Simulation summary

[HSE] Hg3 Rb2 Te4 [Pbcn, No. 60]: calculated minimum vertical gap between the valence and conduction bands = 1.87 eV, calculated band gap with SOC = 1.67 eV
[PET-OMat corrected by r²SCAN, by classical dynamics at 300 K] Ca4 Mn2 O7 [Cmce, No. 64], temperature: 1600: linear CTE at 300 K (MD, DFT-corrected potential) = 15.5 ×10⁻⁶ K⁻¹
[r²SCAN] Os1 W26 [Im-3m, No. 229], non-spin-polarized: heat of formation = 0.03 eV atom⁻¹
[r²SCAN] Al2 Co1 Zr6 [P-62m, No. 189], (21-30) facet: γ_surf = 1.84 J m⁻²
[r²SCAN] Ce1 N2 Th1 [R-3m, No. 166]: elongation ratio of the Wulff shape = 1, flatness of the crystal's equilibrium form = 1, Wulff-averaged surface energy = 1.023 J m⁻², ΔEf (5 nm particle) = -1.574 eV atom⁻¹
[RPBE] Ni5GeSi [P4/mmm], (113) surface: RPBE adsorption energy of H = -0.80 eV, RPBE adsorption energy of S = -1.736 eV, RPBE adsorption energy difference E_ads(H) − E_ads(S) = 0.94 eV
[HSE] S4 Sn1 Zn2 [I-4, No. 82]: calculated electronic band gap = 2.61 eV
[r²SCAN] Ba1 Li2 Te2 [I4/mmm, No. 139], (103) facet: γ_surf = 0.31 J m⁻²
[r²SCAN] Bi6 O12 Te1 [R-3, No. 148]: ρ = 8.79 g/cc, formation energy with respect to competing phases = 12 meV per atom, cohesive energy per atom = 3.91 eV atom⁻¹
[HSE] Ag2 Hf1 Te3 [C2/m, No. 12]: calculated electronic band gap = 1.07 eV
[DD-RSH-CAM with spin-orbit coupling] F7 Hf1 La1 [P21, No. 4]: calculated electronic band gap = 13.47 eV
[a search for surface states (r²SCAN+rVV10)] Ba2 Ga1 Te5 Y1 [Cmc21, No. 36]: calculated extent of unoccupied surface states into the band gap = 0.00 eV, calculated extension of filled surface states into the gap from the valence band edge = 0.59 eV, calculated part of the energy gap Eg taken up by surface states = 0.59 eV